Computed values

PBEsol on r²SCAN+rVV10 geometries gives a free-standing (100) film of 6 cation layers cut from monoclinic (P21/c) ZrO2 (bare) (remark: not checked against measurements) a surface formation energy (mean of both faces) of 1.60 J m⁻², an excess energy over the monoclinic bulk crystal (space group P21/c) of 460.1 meV per cation and an abs(E_vac(top face) − E_vac(bottom face)) of 0.00 eV.

r²SCAN+rVV10 gives a free-standing (201) film of 12 cation layers cut from antipolar orthorhombic (Pbca) HfO2 (indexed on a 10.0 × 5.2 × 5.0 Å cell, bare) (remark: not checked against measurements) a surface formation energy (mean of both faces) of 1.99 J m⁻², an excess energy over the monoclinic bulk crystal (space group P21/c) of 406.2 meV per cation, a parent-crystal ΔE vs. bulk monoclinic (P21/c) of 24.0 meV per cation and an abs(E_vac(top face) − E_vac(bottom face)) of 0.00 eV.

HSE06 on r²SCAN+rVV10 geometries gives a free-standing (-111) film of 3 cation layers cut from monoclinic (P21/c) Hf0.5Zr0.5O2 (Hf and Zr in alternate planes, bare) (remark: not checked against measurements) a surface formation energy (mean of both faces) of 1.08 J m⁻², an excess energy over the monoclinic bulk crystal (space group P21/c) of 495.7 meV per cation and an abs(E_vac(top face) − E_vac(bottom face)) of 0.02 eV.